First-principles data

1. EuSiF6 (R-3): r2SCAN formation energy from the elements -3.7 eV atom⁻¹
2. NaBO2 (R-3c): HSE06 formation energy from the elements -2.3 eV atom⁻¹ [experiment: formation enthalpy -975.7 kJ/mol (298 K)]
3. K2NaInAs2 (Ibam, No. 72): HSE06 formation energy from the elements -0.6 eV atom⁻¹
4. Pa2Ir2Sn (P4/mbm, No. 127): r2SCAN formation energy from the elements -0.9 eV atom⁻¹
5. chalcopyrite MgSnSb2: PBE formation energy from the elements -0.1 eV atom⁻¹
6. TiCdB (P63/mmc, No. 194): r2SCAN formation energy from the elements -0.6 eV atom⁻¹
7. Li2Ga2O(BO3)2 (C2): HSE06 formation energy from the elements -2.3 eV atom⁻¹
8. Cs2TlCuF6 (Fm-3m, No. 225): r2SCAN+rVV10 formation energy from the elements -2.4 eV atom⁻¹
9. CrSeCl (I41md, No. 109): PBE formation energy from the elements -0.8 eV atom⁻¹
10. MnSnBr4 (P21212, No. 18): r2SCAN+U+rVV10 formation energy from the elements -1.0 eV atom⁻¹
11. KNa3H4 (Pm-3m, No. 221): r2SCAN formation energy from the elements -0.2 eV atom⁻¹
12. SrRhAsH (P4/nmm, No. 129): r2SCAN formation energy from the elements -0.9 eV atom⁻¹
13. Mn3FeGaS6 (P63, No. 173): HSE06 formation energy from the elements -0.9 eV atom⁻¹
14. WO3 (Fd-3m): PBE formation energy from the elements -2.1 eV atom⁻¹ [experiment: WO3 (monoclinic, P21/c): formation enthalpy -842.7 kJ/mol (298 K)]
15. MgTiNb2S6 (R-3, No. 148): r2SCAN formation energy from the elements -1.4 eV atom⁻¹
16. SrFe2O4 (Ima2, No. 46): r2SCAN+U formation energy from the elements -2.2 eV atom⁻¹